First-principles data

With r²SCAN, we obtain for Li8Al2S7 (P-1, #2) a formation energy from the elements of -1.45 eV atom⁻¹. With r2SCAN+rVV10, we obtain for K3Ir5In2Sn8 (P-3m1) (no spin) an atomic volume of 28.4 A^3/atom. With r2SCAN+U+rVV10, we obtain for the (001) face of Fe15O16 (P-1, #2) a surface energy σ of 0.31 J/m². Calculations on Y6Ni16Ge7 (Fm-3m, #225) with r²SCAN yield an atomic volume of 14.4 A^3/atom.